In2ZnAg6 (#136) was studied in r2SCAN, where its quadrupole coupling size (In) equals 48.7 MHz and its highest NQR line (In) equals 8.03 MHz.
Y5Pd2Sb (I4/mcm) was studied in r2SCAN, where its quadrupole coupling size (Sb) equals 32.4 MHz and its highest NQR line (Sb) equals 9.71 MHz.
Within r2SCAN, Sn4RuSc (#140) is found to have a quadrupole coupling size (Ru) of 18.1 MHz, a highest NQR line (Ru) of 5.43 MHz, a field gradient Vzz (Sn) of -10.9 ×10²¹ V/m² and a field gradient's asymmetry (Sn) of 0.25.
ScCo4P2 (P42/mnm) was studied in r2SCAN, where its quadrupole coupling size (Co) equals 17.8 MHz, its highest NQR line (Co) equals 3.61 MHz, its field gradient Vzz (P) equals 1.36 ×10²¹ V/m² and its field gradient's asymmetry (P) equals 0.81.
SrGa (Cmcm) was studied in r2SCAN, where its quadrupole coupling size (Ga) equals 13.9 MHz and its highest NQR line (Ga) equals 6.95 MHz.
Within r2SCAN, YCuBN (P4/nmm) is found to have a quadrupole coupling size (N) of 0.720 MHz and a highest NQR line (N) of 0.540 MHz.
Within r2SCAN, ordered Mg0.5Zn0.5Ag (#119) is found to have a quadrupole coupling size (Zn) of 0.985 MHz and a highest NQR line (Zn) of 0.296 MHz.
Within r2SCAN, YbMg2RuH8 (P-3m1) is found to have a quadrupole coupling size (Ru) of 10.3 MHz and a highest NQR line (Ru) of 3.09 MHz.
Within r²SCAN+rVV10, CeAgTlCl6 (#163) is found to have a quadrupole coupling size (Cl) of 9.06 MHz and a highest NQR line (Cl) of 4.67 MHz.
Sr4ZnIn (P4/mmm) was studied in r2SCAN, where its quadrupole coupling size (In) equals 145 MHz and its highest NQR line (In) equals 24.2 MHz.
RbCoMnCl6 (P1) was studied in r²SCAN+U+rVV10, where its quadrupole coupling size (Co) equals 83.2 MHz, its highest NQR line (Co) equals 17.3 MHz, its field gradient Vzz (Mn) equals -3.72 ×10²¹ V/m², its field gradient's asymmetry (Mn) equals 0.08, its quadrupole coupling size (Mn) equals 29.7 MHz and its highest NQR line (Mn) equals 8.90 MHz.
Ga(SO4)F (C2/c) was studied in r2SCAN, where its quadrupole coupling size (S) equals 1.95 MHz, its highest NQR line (S) equals 1.07 MHz, its field gradient Vzz (F) equals 14.6 ×10²¹ V/m² and its field gradient's asymmetry (F) equals 0.24.
Within r2SCAN, Sc4Co7Ge6 (Im-3m) is found to have a quadrupole coupling size (Ge) of 14.2 MHz and a highest NQR line (Ge) of 2.37 MHz.
niobium oxytribromide (#113) was studied in r²SCAN+rVV10, where its quadrupole coupling size (O) equals 1.03 MHz and its highest NQR line (O) equals 0.304 MHz.
Bi2CmO4Br (#123) was studied in r2SCAN, where its quadrupole coupling size (O) equals 4.30 MHz, its highest NQR line (O) equals 1.16 MHz, its field gradient Vzz (Br) equals 2.10 ×10²¹ V/m², its field gradient's asymmetry (Br) equals 0.00, its quadrupole coupling size (Br) equals 15.7 MHz and its highest NQR line (Br) equals 7.83 MHz.
La2Sc2Si2O (I4/mmm) was studied in r2SCAN, where its quadrupole coupling size (O) equals 0.887 MHz and its highest NQR line (O) equals 0.266 MHz.
V2Ti2AlS8 (#44) was studied in r2SCAN, where its quadrupole coupling size (Ti) equals 12.3 MHz, its highest NQR line (Ti) equals 2.58 MHz, its field gradient Vzz (V) equals -2.65 ×10²¹ V/m², its field gradient's asymmetry (V) equals 0.71, its quadrupole coupling size (V) equals 3.33 MHz and its highest NQR line (V) equals 0.675 MHz.
Within r2SCAN, PdCu6Zn (P-6m2) is found to have a quadrupole coupling size (Zn) of 1.31 MHz and a highest NQR line (Zn) of 0.392 MHz.
BiLu2O2 (#139) was studied in r2SCAN, where its quadrupole coupling size (Bi) equals 836 MHz, its highest NQR line (Bi) equals 139 MHz, its field gradient Vzz (O) equals 1.14 ×10²¹ V/m², its field gradient's asymmetry (O) equals 0.00, its quadrupole coupling size (O) equals 0.703 MHz and its highest NQR line (O) equals 0.211 MHz.
Within r²SCAN+rVV10, GaLaSe3 (#12) is found to have a quadrupole coupling size (Ga) of 20.2 MHz and a highest NQR line (Ga) of 11.2 MHz.
Ir2TiCaGe (#119) was studied in r2SCAN, where its quadrupole coupling size (Ti) equals 1.59 MHz, its highest NQR line (Ti) equals 0.340 MHz, its field gradient Vzz (Ge) equals 2.80 ×10²¹ V/m², its field gradient's asymmetry (Ge) equals 0.00, its quadrupole coupling size (Ge) equals 13.2 MHz and its highest NQR line (Ge) equals 2.21 MHz.
Within r2SCAN, Al12NiMn (#38) is found to have a quadrupole coupling size (Ni) of 2.59 MHz and a highest NQR line (Ni) of 1.44 MHz.
Within r2SCAN, CuSr2O2F (#166) is found to have a quadrupole coupling size (Cu) of 52.0 MHz, a highest NQR line (Cu) of 26.0 MHz, a field gradient Vzz (O) of 6.41 ×10²¹ V/m², a field gradient's asymmetry (O) of 0.00, a quadrupole coupling size (O) of 3.97 MHz and a highest NQR line (O) of 1.19 MHz.
CaNiSnO9P2 (#62) was studied in r²SCAN+U, where its quadrupole coupling size (Ni) equals 19.9 MHz, its highest NQR line (Ni) equals 10.4 MHz, its field gradient Vzz (Sn) equals -15.4 ×10²¹ V/m² and its field gradient's asymmetry (Sn) equals 0.23.
NbLa2O5 (#87) was studied in r2SCAN, where its quadrupole coupling size (Nb) equals 267 MHz and its highest NQR line (Nb) equals 44.4 MHz.
Within r²SCAN+rVV10, BePaBaAs3 (#11) is found to have a quadrupole coupling size (Be) of 0.162 MHz and a highest NQR line (Be) of 0.082 MHz.
W6TaTi (#123) was studied in r2SCAN, where its quadrupole coupling size (Ta) equals 85.1 MHz and its highest NQR line (Ta) equals 18.2 MHz.
Within r2SCAN, Ba2BiScO5 (Cmc21) is found to have a quadrupole coupling size (Sc) of 8.21 MHz and a highest NQR line (Sc) of 1.73 MHz.
ZnTi4GeN2 (#187) was studied in r2SCAN, where its quadrupole coupling size (Ge) equals 93.1 MHz, its highest NQR line (Ge) equals 15.5 MHz, its field gradient Vzz (N) equals 0.07 ×10²¹ V/m², its field gradient's asymmetry (N) equals 0.00, its quadrupole coupling size (N) equals 0.035 MHz and its highest NQR line (N) equals 0.026 MHz.
Within r²SCAN+U, NaSrCeF6 (P3) is found to have a quadrupole coupling size (Sr) of 6.95 MHz and a highest NQR line (Sr) of 1.16 MHz.
Pb2LaSbO6 (R-3) was studied in r2SCAN, where its quadrupole coupling size (O) equals 3.77 MHz and its highest NQR line (O) equals 1.07 MHz.
Within r2SCAN, Ga2Mn6CN (#225) is found to have a quadrupole coupling size (Ga) of 8.11 MHz, a highest NQR line (Ga) of 4.06 MHz, a field gradient Vzz (C) of 0.17 ×10²¹ V/m², a field gradient's asymmetry (C) of 0.00, a field gradient Vzz (N) of -0.21 ×10²¹ V/m² and a field gradient's asymmetry (N) of 0.00.